Calculated properties

Compound & Case & Theory & F-S separation at the saddle point (bond broken in the reaction) [Å] & Minimum possible magnitude of the TS imaginary frequency [cm-1] \\
\hline
bare anatase TiO2(101) & etch step SF6(g) → F (on 1 Ti) + SF5 (on 1 O) (SF6 breaking its S-F bond), 1.16 nm² cell & r2SCAN+rVV10 & 2.39 & 218 \\